Simulation summary

When an Ag atom occupying an Au lattice site in BaMgAu₂Ga (I4̄m2, No. 119) (1-in-10 replacement) is calculated with HSE (remark: doubtful: it includes the strain energy of another functional's geometry), the energy of substitution is 0.88 eV.
When a (101̄0)-oriented YbZnPb surface (P6₃mc, No. 186) (4.1 Å thick film) is calculated with GAM, the electron work function is 3.45 eV.
When ullmannite-type IrSbSe is calculated with evGW0@PBEsol, the calculated band-gap energy is 1.46 eV.
When a neutral vacancy on the Ti sublattice (site 5 of 5) in ZrTi₇C₄ (Pm, No. 6) (pure-element reservoirs, 36-atom supercell) is calculated with DFT-LDA (remark: doubtful: it includes the strain energy of another functional's geometry), the ΔEf is 4.94 eV.
We ran r²SCAN on Zr4MoC4 (I4/m) and found that its formation energy is -0.83 eV atom⁻¹.
When a neutral vacancy on the Ga sublattice (site 1 of 5) in Ga₅AlN₆ (Pm, No. 6) (24 atoms per supercell) is calculated with HSE, the calculated energy gap between occupied and unoccupied states is 0.964 eV, the total spin magnetic moment of the cell is 3 Bohr magnetons and the max. atomic spin moment ms is 0.675 Bohr magnetons.
We ran GGA-PBEsol on a (001)-oriented Ta₃Mo₄ surface (I4/mmm, No. 139) (11.2 Å thick film) and found that its electron work function is 4.01 eV.
When a (001)-oriented Cu₂RhSe₄ surface (P2/m, No. 10) (5.7 Å thick film) is calculated with HSE, the average DOS within approximately ±0.2 eV of the Fermi level is 0.416 states/eV per atom.
We ran HSE on a (001)-oriented SrLaAu₃ surface (Cmcm, No. 63) (9.1 Å thick film) and found that its average DOS within approximately ±0.2 eV of the Fermi level is 0.502 states/eV per atom.
We ran r²SCAN on a (100)-oriented BaZnBiSb surface (I4/mmm, No. 139) (9.1 Å thick film) and found that its average DOS within approximately ±0.2 eV of the Fermi level is 0.206 states/eV per atom.
When Ga₂SeTe₂ (Cc, No. 9) is calculated with GGA-PBEsol, the mean atomic volume is 29.0 Å^3/atom.
When a (100)-oriented RbNa₂SbO₄ surface (I4̄2m, No. 121) (11.9 Å thick film) is calculated with r²SCAN+D3(BJ)-ATM, the VBM depth below vacuum is 6.67 eV.